crystal; case; functional; remark; result
ZnO; substitutional platinum impurity at the zinc site, charge +2, spin 1, about C3v symmetry, nucleus: O with 1 Pt at 2.01 Å and 3 Zn at 2.02 to 2.07 Å, 2.01 Å from the atom with the most spin, mean of 3 alike; HSE06; the ground state is unsure; net p spin on the atom (in its PAW sphere) 0.230 electrons
β-Si3N4(0001) surface with OH and NH densities of 6.0 and 6.0 nm⁻², respectively; "tricarbonyl(trimethylenemethane)ruthenium adsorbed on a full inhibitor layer of bis(dimethylamino)dimethylsilane (bound by SiMe2(NMe2)2 + H* → SiC4H12N* + C2H7N; 2.0 per nm²), less one molecule per cell,, 1.50 nm² cell"; transition-state theory on HSE06-D3(BJ)//r2SCAN+rVV10; "not checked against measurements; the slab has a lower form; with estimated vibrations"; "Arrhenius activation energy of molecular desorption (250 °C) 0.69 eV; log10 of the rate constant of molecular desorption in s⁻¹ (150 °C) 9.3; log10 of the rate constant of molecular desorption in s⁻¹ (250 °C) 10.9; log10 of the rate constant of molecular desorption in s⁻¹ (350 °C) 12.0"